According to r2SCAN+rVV10, B1 ZrC has a ΔEf of -1.08 eV per atom. Experiment gives it a formation enthalpy of -196.65 kJ/mol (298 K).

At the PBE level, ZrTi3O8 in Cm (+0.8% biaxial strain in the (100) plane) shows a V/N of 13.0 Å3/atom.

According to GLLB-SC, CdS in P6_3mc (at 4.5 GPa) has a calculated band-gap energy of 2.44 eV. Measurements on CdS (wurtzite, zincblende) at ambient pressure find a band gap of 2.42 eV (300 K, direct).

At the r²SCAN level, WHf2N3 in Immm (at 12 GPa) shows a DOS within ~0.2 eV of EF of 0.295 states/eV per atom.

At the PBE+D3(BJ) level, B4N3P in P-6m2 shows a bulk elastic modulus of 105 GPa.

At the LDA level, Bi2Te2Se in R-3m ((0001)-plane biaxial strain: -1.5%) shows a V/N of 31.1 Å3/atom.

At the PBE level, a two-dimensional (2D) nanosheet of MoO3 (strained -1.2% along both in-plane axes) shows a CBM depth below vacuum of 6.95 eV.

At the TASK level, ZnBeSe2 in I-42d shows a me* of 0.23 m_e.

At the PBE+rVV10L level, Ru3ZrC in Pm-3m (remark: without LO-TO splitting) shows an ω_max(Γ) of 525 1/cm.

At the rSCAN level, Na2O in Pn-3m shows a calculated Eg^dir of 0.960 eV.

According to PBEsol, MnFe2Pt4Ni5 in P4mm (+1.5% uniaxial strain along [001]) has a DOS within ~0.4 eV of EF of 0.898 states/eV per atom, a spin polarization around the Fermi energy of -33.63 %, a largest single-site spin moment (m_max) of 3.445 μB, an E(ε) − E(0) of 1.475 meV per atom and a tension-positive uniaxial stress of 2.615 GPa.

At the PBEsol level, Ti2BiNaO6 in R3 shows a ΔE relative to C2/m of -55.22 meV per atom.

According to PBEsol, AuCuSn8 in C222 (-1% uniaxial strain along [100]) (remark: doubtful: the k-mesh, or the interpolation on it, may be too coarse) has an average transverse strain of 0.397 %.

At the r2SCAN+rVV10 level, PbZrBa2O6 in Fm-3m ((111)-plane biaxial strain: +0.75%) shows a me* of 0.37 m_e.

According to PBEsol, Au2Al in P63/mmc has a DOS within ~0.2 eV of EF of 0.228 states/eV per atom.

At the PBE level, AlGa3In3P7 in R3m shows a crystal density of 4.078 g/cm^3, an average nearest-neighbor distance of 2.421 angstrom, a lattice parameter a of 4.029 angstrom, a c of 69.30 angstrom and a mean distance d_avg of the 4 nearest atoms from the P site of 2.471 angstrom.

At the PET-OMat-S (machine-learned potential) level, Pt6FeMn in Fm-3m (remark: without LO-TO splitting) shows an ω_max(Γ) of 205 1/cm.

At the PBEsol level, Sc3InN4 in R-3m (-1% biaxial strain in the (0001) plane) shows a V/N of 11.4 Å3/atom.

At the rev-vdW-DF2 level, HfSnS3Se in P3m1 (+2.4% uniaxial strain along [1-100], other dimensions held) shows an average nearest-neighbor distance of 2.594 angstrom, a minimum first-shell distance around S of 2.552 angstrom and a distance from S to its farthest first-shell neighbor of 2.628 angstrom.

At the PBE level, a sheet of VSSe (-1% biaxial strain in its plane) shows a net magnetic moment μ of 0.33 μB per atom.

At the PBE+U level, AlMnNa2F7 in Imma shows a ΔEf of -3.34 eV per atom.

According to PBEsol, tetragonal Ru2Si3 (uniaxially strained by -1.5% along [001]) has an E(ε) − E(0) of 2.727 meV per atom and a tension-positive uniaxial stress of -4.176 GPa.

According to LAK, Pb2TaSnO6 in P4/mmm (on the lattice of Ca2TaSnO6) has a DOS within ~0.2 eV of EF of 0.443 states/eV per atom.

At the PBE+U level, MgGd4Ru in F-43m shows a ΔEf of -0.19 eV per atom.